{"formula": "Ca2Rh3Al", "sg": "R-3m", "case": "neutral V_{Al}, 24-atom simulation cell", "xc": "DFT (PBEsol)", "electronic density of states near the Fermi level (within about 0.4 eV) [states/eV per atom]": 0.763}
{"formula": "D03 Mn3Si (110) surface", "case": "t_film = 7.9 Å", "xc": "MACE-MPA-0 (machine-learned potential)", "specific surface energy [J/m²]": 2.14}
{"formula": "PdSnSe3", "sg": "C2/m", "case": "neutral V_{Sn}, 30-atom supercell, elemental reference states", "xc": "r2SCAN+rVV10", "defect formation energy [eV]": 3.31}
{"formula": "Sc2Au2Zn3 (100) surface", "sg": "C2/m", "case": "t_film = 4.4 Å", "xc": "PET-OMAD-S (machine-learned potential)", "specific surface energy [J/m²]": 1.36}
{"formula": "TiPt6In", "sg": "P4/mmm", "case": "neutral N_{i}, 32-atom simulation cell", "xc": "DFT (r2SCAN)", "electronic density of states near the Fermi level (within about 0.4 eV) [states/eV per atom]": 0.462}
{"formula": "VRuO3", "sg": "P-1", "xc": "SevenNet-0 (machine-learned potential)", "incompressibility [GPa]": 199}
{"formula": "In7GaP3As5", "sg": "P1", "case": "neutral Ga_{As} (site 4 of 5), 32-atom simulation cell", "xc": "hybrid DFT (HSE06)", "computed energy of the lowest unoccupied state relative to the highest occupied state [eV]": 0.000}
{"formula": "Ni3CuAl6", "sg": "P3m1", "case": "Ga substituting for Al (site 1 of 6), 16.7% Ga", "xc": "mBEEF", "electronic density of states near the Fermi level (within about 0.4 eV) [states/eV per atom]": 0.219}
{"formula": "Ca3ZnN", "sg": "Pm-3m", "case": "S substituting for N, 1 in 8", "xc": "DFT (r2SCAN)", "a-axis lattice constant [Å]": 4.933, "mean distance between the dopant and its 6 nearest neighbours [Å]": 2.667, "ΔV_atom/V_atom [%]": 4.016}
{"formula": "CaY2Zn2", "case": "(100)-oriented film, roughly 12 angstroms thick, using the ordered phase's crystallographic axes", "xc": "DFT (r2SCAN)", "work function φ [eV]": 3.56}
{"formula": "Zr3FeAl3Si2", "sg": "P31m", "case": "neutral Fe_{Zr}, 27-atom simulation cell", "xc": "DFT (PBEsol)", "electronic density of states near the Fermi level (within about 0.4 eV) [states/eV per atom]": 0.593, "spin polarization around the Fermi energy [%]": -15.71, "total magnetization of the cell [μ_B]": 3.058, "max. atomic spin moment m_s [μ_B]": 2.599}
{"formula": "Pt2NiCu9", "sg": "Cmmm", "case": "neutral Cu vacancy (site 3 of 4), 24-atom cell, from the pure elements", "xc": "DFT (r2SCAN)", "defect formation energy [eV]": 1.44}